compound & space group & case & functional & remark & Seebeck coefficient (1e+18 cm⁻³ doping, 900 K) [uV/K] & Seebeck coefficient (1e+19 cm⁻³ doping, 900 K) [uV/K] & Seebeck coefficient (1e+20 cm⁻³ doping, 900 K) [uV/K] & Seebeck coefficient (1e+21 cm⁻³ doping, 900 K) [uV/K] \\
\hline
ordered Sr$_{3}$Sb$_{0.5}$P$_{1.5}$ & P2$_{1}$/m & conduction electrons & r2SCAN + spin-orbit coupling & The undoped crystal's own electrons and holes change the coefficient by 10 μV/K or more up to 10¹⁸ per cm³ at 900 K, and the second set's often at heavier doping and lower temperature too. Those values hang on the gap, and on giving electrons and holes the same relaxation time. r2SCAN usually makes a gap too narrow. HSE06 gives these bands a gap of 1.28 eV & -558 & -513 & -320 & -134 \\